Calculated properties

formula	space group	theory	remark	ΔEf [eV atom⁻¹]	experiment
PbSnPo2	R-3m	optB88-vdW	doubtful: it includes the strain energy of another functional's geometry	-0.24	-
Al2NP	Cm	r2SCAN+D4	-	-0.97	-
intermetallic Pt5Pd	P4/mmm	r²SCAN	-	-0.01	-
intermetallic MgScHf	P4/nmm	PET-OMat-S (machine-learned potential)	-	-0.02	-
Ti3Nb2C2N3	I4/mmm	HSE	doubtful: it includes the strain energy of another functional's geometry	-1.24	-
ordered Sn0.25Si0.75	P1	r2SCAN+rVV10	doubtful: it includes the strain energy of another functional's geometry	0.26	-
Ba2AlSiP	P21/m	optPBE-vdW	doubtful: it includes the strain energy of another functional's geometry	-0.72	-
intermetallic YPdGa2	Cmcm	HSE	doubtful: it includes the strain energy of another functional's geometry	-0.95	-
intermetallic Pd3AuCu2Sn8	Pm	r2SCAN+D3(BJ)-ATM	doubtful: it includes the strain energy of another functional's geometry	-0.23	-
intermetallic Au6In5Bi	R32	PET-OMat-S (machine-learned potential)	-	-0.21	-
intermetallic Ag2Au6Sn	Imm2	vdW-DF2	-	0.00	-
Na2CrO4	I-42m	WC	doubtful: it includes the strain energy of another functional's geometry	-2.01	Na2CrO4 (Cmcm): formation enthalpy = -1342.2 kJ/mol (298 K)
Fe6BSiGe	P-6	HSE	doubtful: it includes the strain energy of another functional's geometry	-0.07	-
Mg2CdY3Au2Ag	Amm2	MACE-MPA-0 (machine-learned potential)	-	-0.59	-
ZrTi3Ge2	Fmm2	r²SCAN	-	-0.64	-
BeHgZn2S4	R3m	r²SCAN	-	-0.77	-